LaGeBO5 (P31) was studied in DFT (r2SCAN), where its E$_{form}$ equals -2.78 eV per atom.
Within r2SCAN+rVV10, NaGaTe₂ (Fdd2) is found to have an E$_{form}$ of -0.69 eV per atom.
Hf$_{2}$Te$_{11}$ (C2/m) was studied in r2SCAN+D4, where its E$_{form}$ equals -0.44 eV per atom.
Within r2SCAN+rVV10, Ti6N7 (P-3m1) is found to have an E$_{form}$ of -1.79 eV per atom.
LaBiO$_{2}$I$_{2}$ (P4mm) was studied in r2SCAN+D4, where its E$_{form}$ equals -2.08 eV per atom.
Cs₂NaAsO₃ (P2₁3) was studied in r2SCAN+rVV10, where its E$_{form}$ equals -1.70 eV per atom.
Al$_{2}$HfS$_{4}$ (P6$_{3}$/mmc) was studied in r2SCAN+D4, where its E$_{form}$ equals -1.33 eV per atom.
Sc$_{4}$P$_{3}$ (I$\bar{4}$3d) was studied in DFT (r2SCAN), where its E$_{form}$ equals -1.46 eV per atom.
PbSn2(SO4)2(SeO4)4 (P-1) was studied in r2SCAN+rVV10, where its E$_{form}$ equals -1.03 eV per atom.
Within DFT (r2SCAN), CsOCN (Ima2) is found to have an E$_{form}$ of -1.09 eV per atom.
Within r2SCAN+rVV10, Sc$_{2}$CI$_{2}$ (P$\bar{3}$m1) is found to have an E$_{form}$ of -1.10 eV per atom.
Within DFT (r2SCAN), ZrMo$_{2}$O$_{8}$ (C2/c) is found to have an E$_{form}$ of -2.51 eV per atom.
Within DFT (r2SCAN), K$_{24}$Mo$_{11}$O$_{45}$ (Pm) is found to have an E$_{form}$ of -2.23 eV per atom.
Rb$_{2}$PdS (Cmcm) was studied in DFT (r2SCAN), where its E$_{form}$ equals -0.84 eV per atom.
Within DFT (r2SCAN), Ta$_{3}$Co$_{2}$Au$_{3}$ (P2/m) is found to have an E$_{form}$ of -0.03 eV per atom.
Within DFT (r2SCAN), W$_{2}$MoGe (P4/nmm) is found to have an E$_{form}$ of -0.04 eV per atom.
Within r2SCAN+U, alpha-MnSO$_{4}$ is found to have an E$_{form}$ of -1.85 eV per atom. In experiments on MnSO4 (Cmcm), the formation enthalpy is -254.18 kcal/mol (298 K, calorimetry).
Ca$_{8}$VMo$_{7}$O$_{32}$ (P$\bar{4}$) was studied in r2SCAN+U, where its E$_{form}$ equals -2.64 eV per atom.
Within r2SCAN+rVV10, PbPtF$_{6}$ (R$\bar{3}$) is found to have an E$_{form}$ of -2.03 eV per atom.
MgCoCrO₄ (P4₁22) was studied in DFT (r2SCAN), where its E$_{form}$ equals -2.17 eV per atom.
BeSi$_{2}$CN$_{2}$ (Cm) was studied in hybrid DFT (HSE06), where its E$_{form}$ equals -0.92 eV per atom.
MnBr3 (Fddd) was studied in r2SCAN+rVV10, where its E$_{form}$ equals -0.93 eV per atom.
Within DFT (r2SCAN), Zn29PdO30 (Cm) is found to have an E$_{form}$ of -1.56 eV per atom.
Within DFT (r2SCAN), Ba$_{3}$Mg$_{4}$Si$_{4}$ (Immm) is found to have an E$_{form}$ of -0.38 eV per atom.